DFT results

Within DFT (PBEsol), a film, in (010) orientation, of ordered W0.5Mo0.5 (t_film ≈ 9 Å, surface ∥ parent {110}_cubic, outermost Mo → Ru) is found to have a ⟨dNN⟩ of 2.618 Å, a distance between the outermost atomic planes of 6.555 Å and a first-neighbor distance from a substitutional site to the film's host atoms of 2.588 Å.
an IrCo2Al(010) slab (Immm) (film thickness 8.2 Å) was studied in DFT (PBE), where its workfunction equals 4.76 eV.
The (0001) surface of α-quartz SiO2 (P3221) (5.5 Å film) was studied in DFT (PBE), where its ionisation energy equals 8.32 eV. When SiO2 (amorphous) is measured, the ionisation energy is 9.4 eV.
an ordered Sc0.5Ga0.5N(11-20) slab (P3m1) (film thickness 10.1 Å) was studied in HSE06 hybrid DFT, where its calculated band gap equals 3.00 eV.
Within DFT (PBE), a neutral chlorine antisite on the tin site in a sheet of CdSnCl6 (32-atom supercell, referenced to the pure elements) is found to have a defect formation energy of 7.80 eV.
Within DFT (PBE), ordered Mg0.375Zn0.625O (Pm) is found to have a lattice parameter a of 7.737 Å, a cell length b of 3.299 Å and a lattice parameter c of 7.738 Å.
Within DFT (PBEsol), the (11-20) face of gray antimony (Sb) (film thickness 4.3 Å) is found to have a workfunction of 4.29 eV. Experiment gives Sb (rhombohedral, R-3m) a work function of 4.55 eV.
Within DFT (PBEsol), a Si5C(100) slab (I-4m2) (H-passivated thin film, t = 3.6 Å) is found to have a γ (relative to bulk and molecular H2) of -0.137 J/m².